Calculations on wurtzite AlSb in P63mc with AM05 yield a Debye temperature Θ_D from the average sound velocity of 284.4 K. In the lab, AlSb (F-43m) shows a Debye temperature of 292 K.
Calculations on AlLaBaO4 in I4mm, no. 107 with GGA-PBEsol yield a Debye temperature Θ_D from the average sound velocity of 463.9 K.
With GGA-PBE, we obtain for Al2InAs3 in P3m1, no. 156 a Debye temperature Θ_D from the average sound velocity of 317.4 K.
Calculations on AlIn2Sb3 in I-4m2, no. 119 with GGA-PBEsol yield a Debye temperature Θ_D from the average sound velocity of 217.8 K.
Calculations on hexagonal silver oxide in P-3m1, no. 164 with revPBE+D3(BJ) yield a Debye temperature Θ_D from the average sound velocity of 248.8 K. In the lab, Ag2O (Pn-3m) shows a Debye temperature of 90 K.
Calculations on GaB2PAs2 in P3m1 with GGA-PBEsol yield a Debye temperature Θ_D from the average sound velocity of 483.5 K.
Calculations on ordered In0.5Sc0.5N in P-4m2, no. 115 with GGA-PBE yield a Debye temperature Θ_D from the average sound velocity of 400.6 K.
Calculations on HfTeO4 in Cmmm, no. 65 with GGA-PBE yield a Debye temperature Θ_D from the average sound velocity of 436.1 K and a hole eff. mass (directional harmonic avg.) of 2.751 m_0.